We ran DFT-LDA on a V_Y^{0} center (next to 4 Bi and 2 Sb) in Y4SbBi3 (P2/c) (32-atom supercell, referenced to the pure elements) (remark: doubtful: it includes the strain energy of another functional's geometry) and found that its ΔE_f is 4.46 eV.
We ran DD-RSH-CAM on Na substituting for Sn in α-PbO2-type SnO2 (Pbcn) (1 in 8) and found that its net spin magnetic moment per cell is 3 μ_B and its largest single-site spin moment (m_max) is 0.868 μ_B.
When YPo (Fm-3m) is calculated with r²SCAN+SOC, the density of electronic states g(E) within roughly 0.4 eV on either side of the Fermi level is 0.633 states/eV per atom.
We ran DFT (r2SCAN) on Al substituting for Zn (site 2 of 3) in Ba2Zn4In3Sn (P-4m2) (1 in 16) and found that its density of electronic states g(E) within roughly 0.4 eV on either side of the Fermi level is 0.387 states/eV per atom.
We ran DFT (r2SCAN) on LaLu3Te2SeS (Pm) and found that its volume is 25.6 Å³ per atom.
When Ca5Ir3S9O3 (P-62m) is calculated with DFT (r2SCAN) (remark: doubtful: the cell and its end members may not have kept one structure), the enthalpy of mixing ΔH_mix from the P-62m end members Ca5Ir3O12 and Ca5Ir3S12 is 180.0 meV atom⁻¹.
We ran hybrid DFT (HSE06) on BaSrY2F10 (C2/m) and found that its ρ is 3.408 g/cc, its average nearest-neighbor distance ⟨d_NN⟩ is 2.202 Å, its cell length a is 8.508 Å, its unit-cell parameter b is 9.158 Å, its lattice constant c is 8.509 Å and its conventional-cell β is 119.4 °.
When Pd5AuIn2 (I4/mmm) is calculated with DFT (r2SCAN), the cell length a is 5.800 Å, the lattice constant c is 7.799 Å, the ρ is 12.14 g/cc, the average nearest-neighbor distance ⟨d_NN⟩ is 2.830 Å and the average distance d_avg from In to the 12 nearest atoms is 2.853 Å.
When the (110) WMo2Co2 surface (I4mm) (10.9 Å slab) is calculated with DFT (PBEsol) (remark: doubtful), the workfunction is 4.92 eV.
When the (110) RhNiCuZn surface (F-43m) (8.2 Å slab) is calculated with DFT (r2SCAN), the calculated band-gap energy is 0.00 eV.
When a 2D form of SnSi4C3Ge2 (Imm2) (layer count 1) is calculated with DFT-LDA (remark: doubtful: differences from other cells or methods may come from unequal k-meshes, smearings or other settings), the density of electronic states g(E) within roughly 0.2 eV on either side of the Fermi level is 0.170 states/eV per atom.
When Mg2AgAlS4 (I-42m) is calculated with MACE-MPA-0 (machine-learned potential), the volume is 22.4 Å³ per atom.
We ran HSE12s on a neutral Au interstitial in SrAu10Zn2 (P-1) (26-atom cell) and found that its density of electronic states g(E) within roughly 0.4 eV on either side of the Fermi level is 0.238 states/eV per atom.
We ran r²SCAN+SOC on La8AgGa2 (C2/m) (remark: doubtful: it includes the strain energy of another functional's geometry) and found that its formation energy is -0.30 eV atom⁻¹.
We ran DFT (r2SCAN) on BaCu2InSeS3 (Cm) and found that its formation energy is -0.92 eV atom⁻¹.
We ran r²SCAN+D4 on B substituting for O in SrLa2AlO (P2/m) (1 in 6) and found that its density of electronic states g(E) within roughly 0.4 eV on either side of the Fermi level is 0.542 states/eV per atom.